According to anisotropic Eliashberg theory in r2SCAN, WH2 (space group No. 225) has an anisotropic Eliashberg Tc (r2SCAN) of 12.8 K.